Calculated properties

* CaLi2 (Fd-3m): r2SCAN meta-GGA density 1.05 g cm⁻³, formation energy ΔE_cp relative to the most competing phases -18 meV atom⁻¹, atomization energy per atom 1.77 eV per atom, total density of states (TDOS) at E_F 0.72 per eV per atom
* Ni3Hf2Si (P63/mmc): r2SCAN meta-GGA volume 14 Å³ per atom